r²SCAN+rVV10 gives platinum dibismuthide in P-3m1, #164 a density ρ of 12.80 g/cc, an energy above the lowest-energy combination of other phases of 60 meV atom⁻¹, an atomization energy per atom of 3.95 eV/atom and a total density of states (TDOS) at E_F of 0.59 per eV per atom. As measured, PtBi2 (pyrite, Pa-3) has a density of 13.526 g/cm³ (298 K).

DFT (r2SCAN) predicts that Hf3ZrPb2C2 in P3m1, #156 has a solar absorptivity of a planar surface of 44 %, a Q_LSP (−ε′/ε″) at 450 nm of 0.00, a R(450 nm) of 49 % and a polarization contrast in reflectance at 450 nm of 6 points.